Calculated properties

Q: What does r²SCAN give for Ge1 I1 O6 Sc1 (No. 149) (remark: doubtful: the cell's symmetry or starting geometry may have kept it from a lower structure)?
A: The onset of strong absorption (10 per μm) is 2.490 eV and the extinction coefficient at 193 nm is 0.796.

Q: What does rev-vdW-DF2 give for La2 S2 Se1 (No. 166) (remark: doubtful)?
A: The electron effective mass is 1.50 m_e.

Q: What does r²SCAN give for Ge3 Hf2 Ni2 Si1 (No. 38)?
A: The density of states within about 0.2 eV of the Fermi level is 0.270 states/eV per atom.

Task: estimate the GGA-PBEsol result for Fe1 Pd1 S2 (No. 187) (under 4 GPa pressure) (remark: doubtful).
Answer: lattice constant c 7.240 Å

Task: estimate the r²SCAN+D3(BJ) result for tin(IV) fluoride (No. 15) (under 1 GPa pressure) (remark: without LO-TO splitting).
Answer: highest zone-center phonon 550 cm-1

Task: estimate the rigid-ion Morse (force field) result for Ba3Sc4O9 (R-3) (remark: without LO-TO splitting).
Answer: highest zone-center phonon 835 cm-1

Task: estimate the GGA-PBEsol result for Cu1 Ti1 Zr2 (No. 99) (remark: without LO-TO splitting).
Answer: highest zone-center phonon 238 cm-1

Q: What does MS-B86bl give for B4 Cr1 W3 (No. 44)?
A: The density of states within about 0.2 eV of the Fermi level is 0.396 states/eV per atom.

Task: estimate the PET-OMat-S (machine-learned potential) result for Ag5 Hf1 Mg4 (No. 123) (remark: without LO-TO splitting).
Answer: highest zone-center phonon 228 cm-1

Task: estimate the MACE-MPA-0 (machine-learned potential) result for Fe6 Ni1 Pt1 (No. 225).
Answer: volume 12.4 Å³/atom

Task: estimate the GGA-PBEsol result for Ga1 Mn1 Rh1 Ru1 (No. 160) (under 3 GPa pressure).
Answer: change in volume -1.254 %

Q: What does rev-vdW-DF2 give for Cr1 S6 Ta2 (No. 162)?
A: The lattice constant a is 5.788 Å, the lattice constant c is 5.839 Å, the density is 5.944 g/cm³ and the mean distance to the nearest neighbour is 2.407 Å.

Task: estimate the PET-OMat-S (machine-learned potential) result for MoIn2SbO8 (Cmmm).
Answer: bulk modulus 164 GPa

Q: What does HSE give for As4 Ga1 In5 P2 (No. 99) (under 1.5 GPa pressure)?
A: The density of states within about 0.4 eV of the Fermi level is 0.382 states/eV per atom.

Q: What does GGA-PBEsol give for Co4 Fe1 In5 (No. 123) (uniaxial [110] strain of +1.6%, laterally clamped)?
A: The density of states within about 0.2 eV of the Fermi level is 0.834 states/eV per atom, the spin polarisation near the Fermi level is -13.80 %, the largest spin moment on one atom is 2.291 μB, the energy relative to the unstrained cell is 2.343 meV/atom and the uniaxial stress, positive in tension is 3.419 GPa.

Q: What does GGA-PBEsol give for Cu1 Lu1 O2 (No. 166)?
A: The electron effective mass is 0.65 m_e.

Q: What does EAM (force field) give for Co3 Cu8 (No. 12)?
A: The volume is 11.6 Å³/atom.

Task: estimate the SevenNet-0 (machine-learned potential) result for Al2 Co1 Cu6 Rh3 (No. 8).
Answer: bulk modulus 149 GPa

Q: What does GGA-PBEsol give for PdFeOTe (Pmmn) (spins up-down-up-down)?
A: The mean distance to the nearest neighbour is 2.328 Å.

Task: estimate the GGA-PBEsol result for lanthanum antimonide (No. 123).
Answer: lowest optical phonon at the zone centre (negative if imaginary) 88.78 cm⁻¹

Task: estimate the GGA-PBEsol result for Ag2 Au1 Cu5 In6 Sn2 (No. 42) (+1.2% (010) biaxial strain).
Answer: mean in-plane stress, positive in tension 1.119 GPa

Q: What does r²SCAN+D3(BJ) give for Se1 Te2 (No. 160) (+2.4% (0001) biaxial strain, out-of-plane dimension fixed)?
A: The energy relative to the unstrained cell is 9.242 meV/atom and the mean in-plane stress, positive in tension is 1.945 GPa.

Q: What does HSE give for dimanganese nitride (No. 60) (magnetic ordering: ferromagnetic)?
A: The magnetic moment is 1.78 μB/atom.

Task: estimate the GGA-PBEsol result for Hg1 Mn3 S2 Te2 (No. 160).
Answer: calculated band gap 0.00 eV

Q: What does r²SCAN give for Cd2 Mg1 O5 Zn2 (No. 5)?
A: The median energy of the optical transitions is 5.935 eV and the energy relative to the I-4m2 order is -1.842 meV/atom.

Q: What does MACE-MPA-0 (machine-learned potential) give for Ag2 Co2 Ga1 Sb1 (No. 187)?
A: The formation energy is 0.13 eV/atom.

Task: estimate the SevenNet-l3i5 (machine-learned potential) result for Bi1 Cu1 P1 Rb5 (No. 160).
Answer: bulk modulus 14 GPa

Q: What does GGA-PBEsol give for Ga2 Mn2 Yb1 (No. 139) (remark: not the ground state; 4f moments left out)?
A: The magnetic moment is 0.98 μB/atom.

Q: What does r²SCAN give for Ag1 Cu3 Ru2 (No. 38) (+1.5% [001] uniaxial strain)?
A: The lattice constant a is 4.429 Å, the lattice constant b is 2.497 Å, the lattice constant c is 14.59 Å, the density is 10.30 g/cm³, the mean distance to the nearest neighbour is 2.497 Å and the shortest distance from Cu to its first shell of neighbours is 2.497 Å.

Task: estimate the GGA-PBEsol result for Cu4 N12 O1 Sb6 (No. 217).
Answer: volume 15.1 Å³/atom

Q: What does HSE give for F14 In2 Sb1 Sc3 (No. 44) (under 20 GPa pressure)?
A: The calculated band gap is 4.25 eV.

Task: estimate the GGA-PBEsol result for As2 Ba2 Hg1 (No. 36) (-1.6% (001) biaxial strain) (remark: doubtful: the gap is so narrow that the bands may be crossed or inverted).
Answer: calculated smallest direct gap 0.102 eV